First-principles data

Q: What does PBE give for a 12-monolayer aluminum nitride film sandwiched between NbC and −0.2%-strained GaN with indium in channel plane 2 (remark: planes in order from the GaN)?
A: The sheet electron density is 20.0 10¹²/cm², the average barrier height is 2.00 eV, the buckling of the flattest nitride plane is 0.58 Å, the 2DEG depth is 3.82 Å and the subband spacing is 0.841 eV.

Q: What does PBE give for the HfN/(AlN)_13/GaN stack with ε = −2.4% and In at channel plane 2 (remark: planes in order from the GaN)?
A: The sheet electron density is 37.7 10¹²/cm², the average barrier height is 1.62 eV, the buckling of the flattest nitride plane is 0.60 Å, the 2DEG depth is 3.72 Å and the subband spacing is 1.10 eV.

Q: What does LDA give for TiN on a seven-monolayer aluminum nitride film on GaN strained by +0%, with indium in channel plane 6 (remark: planes in order from the GaN)?
A: The sheet electron density is 9.08 10¹²/cm², the buckling of the flattest nitride plane is 0.55 Å and the 2DEG depth is 11.9 Å.

Task: estimate the LDA result for TiC on nitride planes Al·Al·Al·Al·Al·Al·Al·Ga·Ga·Ga on GaN at +0.5% strain, In in channel plane 3 (remark: planes in order from the GaN).
Answer: sheet electron density 5.86 10¹²/cm², average barrier height 2.19 eV, buckling of the flattest nitride plane 0.55 Å, 2DEG depth 5.58 Å and subband spacing 0.873 eV

Task: estimate the LDA result for the NbN/(AlN)_14/GaN stack (ε = −2.4%, In in channel plane 4) (remark: planes in order from the GaN).
Answer: sheet electron density 33.0 10¹²/cm², average barrier height 1.88 eV, buckling of the flattest nitride plane 0.58 Å, 2DEG depth 7.67 Å and subband spacing 1.15 eV

Task: estimate the LDA result for Hf/AlN (12 ML)/GaN at −2.4% strain with In in channel plane 3 (remark: planes in order from the GaN).
Answer: sheet electron density 37.9 10¹²/cm², average barrier height 1.71 eV, buckling of the flattest nitride plane 0.58 Å, 2DEG depth 5.54 Å and subband spacing 1.25 eV

Task: estimate the LDA result for MoN on nitride planes Al·Al·Ga·Al·Ga·Al·Ga·Al·Ga·Al on GaN at −2% strain, Al in channel plane 6 (remark: planes in order from the GaN).
Answer: sheet electron density 4.80 10¹²/cm², average barrier height 1.24 eV, buckling of the flattest nitride plane 0.57 Å, 2DEG depth 21.1 Å and subband spacing 0.294 eV

Q: What does LDA give for TaC/10 ML AlN/GaN under −2.2% strain with In in channel plane 4 (remark: planes in order from the GaN)?
A: The sheet electron density is 15.1 10¹²/cm², the average barrier height is 2.28 eV, the buckling of the flattest nitride plane is 0.58 Å, the 2DEG depth is 7.82 Å and the subband spacing is 1.19 eV.

Q: What does GGA-PBEsol give for Ti on nitride planes Al·Al·Al·Ga·Al·Al·Ga·Al on GaN at −2.4% strain, In in channel plane 2 (remark: planes in order from the GaN)?
A: The sheet electron density is 14.8 10¹²/cm², the average barrier height is 1.37 eV, the buckling of the flattest nitride plane is 0.60 Å and the 2DEG depth is 3.66 Å.

Task: estimate the LDA result for Zr on nitride planes Al·Al·Al·Al·Al·Al·Al·Al·Al·Al·Al·Ga·Ga·Ga on GaN at +0.5% strain (remark: planes in order from the GaN).
Answer: sheet electron density 37.4 10¹²/cm², average barrier height 1.33 eV, buckling of the flattest nitride plane 0.53 Å, 2DEG depth 10.4 Å and subband spacing 0.310 eV